Simulation summary

formula, symmetry, method, result
cubic ZnCo3N, No. 221, r²SCAN+rVV10, electronic density of states near the Fermi level (within about 0.4 eV) 0.608 states/eV per atom; electron spin polarization in an energy window around EF -48.81 %; highest spin magnetic moment among all atomic sites 1.217 μB
AuCu, Pmma, HSE06 hybrid DFT, electronic density of states near the Fermi level (within about 0.4 eV) 0.258 states/eV per atom